{"compound": "Ga2 Se4 Te1", "space_group": "I4/m", "system": "+2% uniaxial strain along [001], other dimensions held", "method": "SCAN+rVV10", "average electron effective mass [mₑ]": 0.23}